DFT results

- CsK2CdF5 (space group Immm), neutral K-on-Cs antisite, 36-atom cell, from the pure elements: r²SCAN formation energy 0.32 eV
- Ba2Cu3O5 (space group Cmmm), neutral vacancy on the oxygen sublattice (site 3 of 3), 50-atom cell, from the pure elements: HSE06 (remark: doubtful: it includes the strain energy of another functional's geometry) formation energy 1.53 eV
- NaSc2BiO6 (space group R3), neutral Na-on-Bi antisite, 40-atom cell, from the pure elements: PBEsol formation energy 5.66 eV
- Y2Sc3InN6 (space group Pm), neutral In-on-Sc antisite (site 2 of 3), 24-atom cell, from the pure elements: LDA (remark: doubtful: it includes the strain energy of another functional's geometry) formation energy 4.55 eV
- In2Ga6P7As (space group Cm), neutral Ga vacancy (site 2 of 4), 32-atom cell, from the pure elements: vdW-DF3-opt1 (remark: doubtful: it includes the strain energy of another functional's geometry) formation energy 3.51 eV
- In5Ga3P6As2 (space group Pm), neutral vacancy on the phosphorus sublattice (site 1 of 6), 32-atom cell, from the pure elements: HSE06 (remark: doubtful: it includes the strain energy of another functional's geometry) formation energy 2.50 eV
- MgHfAl2 (space group P4/mmm), neutral vacancy on the magnesium sublattice, 32-atom cell, from the pure elements: MACE-MPA-0 (machine-learned potential) formation energy 1.27 eV
- Ba2Sn3S8 (space group C2/m), neutral vacancy on the sulfur sublattice (site 1 of 3), 26-atom cell, from the pure elements: HSE06 formation energy 1.76 eV
- YPd2Al (space group P63/mmc), neutral yttrium-on-aluminum antisite defect, 32-atom cell, from the pure elements: LAK (remark: doubtful: it includes the strain energy of another functional's geometry) formation energy 1.43 eV
- AgCu4Al3 (space group Pmma), neutral aluminum-on-silver antisite defect, 32-atom cell, from the pure elements: LDA (remark: doubtful: it includes the strain energy of another functional's geometry) formation energy -0.20 eV
- AgRhSnS4 (space group Imma), neutral sulfur-on-rhodium antisite defect, 28-atom cell, from the pure elements: LDA (remark: doubtful: it includes the strain energy of another functional's geometry) formation energy 3.06 eV
- Ti3TaWC5 (space group R3m), neutral tantalum-on-titanium antisite defect (site 3 of 3), 40-atom cell, from the pure elements: r²SCAN formation energy 0.77 eV
- La6YS8 (space group I4/mmm), neutral Y-on-La antisite, 30-atom cell, from the pure elements: PBEsol formation energy 0.26 eV
- Y3PdCu2 (space group P4/mmm), neutral Cu vacancy, 24-atom cell, from the pure elements: rMS-RPBEl (remark: doubtful: it includes the strain energy of another functional's geometry) formation energy 1.03 eV
- La8GeTe4S3 (space group R-3m), neutral La vacancy (next to 1 Ge, 2 S and 3 Te), 32-atom cell, from the pure elements: PET-MAD-S 1.6 (machine-learned potential) formation energy 2.60 eV
- Zr5Sn3Si (space group P63/mcm), neutral Sn-on-Si antisite, 36-atom cell, from the pure elements: PBEsol formation energy 1.27 eV